Simulation summary

| crystal | space group | system | functional | remark | result |
|---|---|---|---|---|---|
| molybdenum monocarbide | P$\bar{6}$m2 | vacancy-mediated K diffusion, Mo-site substitutional–vacancy pair, vacancy also on the Mo site | optB86b-vdW on r2SCAN geometries | not checked against measurements; activation energies built on it missed their lab check | migration energy for three-dimensional diffusion 4.55 eV; highest transition-state energy among the impurity hops, referenced to the ground-state impurity–vacancy complex 4.55 eV |
| B$_2$H$_6$ on the clean wurtzite ZnO(10$\bar{1}$0) surface | - | non-dissociative adsorption, θ = 0.75 nm⁻² | r2SCAN+rVV10 | at best metastable, as a reacted form is lower in r2SCAN+rVV10 | slab deformation energy 0.09 eV; adsorbate distortion energy 0.03 eV; adsorbate-surface interaction energy E$_{int}$ at the adsorbed geometry -0.85 eV; adsorption energy contribution from nonlocal vdW correlation -0.22 eV |
| added Hf atom in a-W$_{64}$B$_{20}$N$_{16}$ | - | geometry-optimized from the largest cavities, site average | r2SCAN | a learned potential made the glass | Bader charge of Hf at rest 1.84 e; V$_B$(Hf), relaxed site 11.8 Å3; magnetic moment of Hf at rest 0 μB; shortest interatomic distance from Hf after relaxation 2.10 Å |
| InGaZnO$_4$ in the amorphous state | - | reaction Ga-O + NH3 → Ga-NH2 + H-O of one molecule with one Ga-O bond, one site chosen for a low-lying TS, bond length 1.91 Å, attacked Ga neighbors: 5 O, leaving O neighbors: 2 Ga + 1 In, angles to the bond: 104°, 105° | transition-state theory on r2SCAN+rVV10 | not checked against measurements; a learned potential made the glass; other bonds change too; includes the molecule's move from another atom, where it may react more easily; rough, as the saddle's unstable mode wasn't resolved; no tunnelling or back reaction | log₁₀(k$_0$/s⁻¹) at 25 °C, with the zero-point term absorbed into the prefactor k$_0$ 13.4; log₁₀(k$_0$/s⁻¹) at 400 °C, with the zero-point term absorbed into the prefactor k$_0$ 13.1; log₁₀(k$_0$/s⁻¹) at 900 °C, with the zero-point term absorbed into the prefactor k$_0$ 13.1 |
| aqueous-phase [Ce(C$_2$H$_4$NO$_2$)$_3$(H$_2$O)$_3$] | - | tricapped trigonal prismatic, doublet, ligand bound by 3 amine N and 3 carboxyl O; ligand, in any protonation state: glycinate | ωB97M-V/SMD//B3LYP-D4 with 12 explicit outer waters | - | intrinsic atomic orbital charge summed over the explicit outer waters -0.28 e |
| rearranged form of bare β-Si3N4(0001) | - | one impact of a neutral 50 eV Ar atom, incident along the normal, on a line that passes 0.67 Å from N 0.5 Å below the top and 1.64 Å from Si 0.9 Å below the top, slab at 0 K | r2SCAN molecular dynamics | not checked against measurements; one trajectory, not a mean | kinetic energy of the scattered Ar 5.46 eV; ratio of outgoing to incoming kinetic energy for scattered argon 10.9 %; θ$_f$ (scattered Ar, from normal) 6 deg; scattering angle of reflected Ar relative to the incident direction 174 deg |
| (101)-oriented α-cristobalite SiO$_2$ with a single-silanol surface concentration of 4.9 × 10¹⁴ cm⁻² | - | Al atom (in C2H6Al; bonded to H and C, and to 2 O of the surface) of the adsorbed product of the step O-AlEt2* → O-AlHEt* + CH2=CH2 (earlier: AlEt3 monomer binds at O-H and loses Et as C2H6), surface concentration Γ = 0.61 nm⁻² | PBEsol ΔSCF on r2SCAN+rVV10 geometries | its lab check passed, but had no case like this; its calibration, in a metal, may not carry over; the product may have lower forms | Al 2p3/2 BE (vs. E$_{vac}$ of the adsorbate-free surface, one-point calibration to experiment) 79.08 eV |
| (100) surface of Si$_{0.5}$Ge$_{0.5}$ in the 2×1 reconstruction with one H at each end of every dimer | - | etch step (*Ge)2(*SiH)Ge• + IF5(g) → (*Ge)2(*SiH)GeF + IF4(g) (the dangling bond taking F from IF5), cell area 1.22 nm² | rev-vdW-DF2//r2SCAN+rVV10 | r2SCAN+rVV10 missed its lab check on barriers; a barrierless path may exist; one random arrangement of the alloy; semilocal DFT tends to lower or remove radicals' barriers | activation energy E$_a$ with respect to the adsorbed reactant state -0.03 eV; E(TS) − E(separated reactants) -0.36 eV |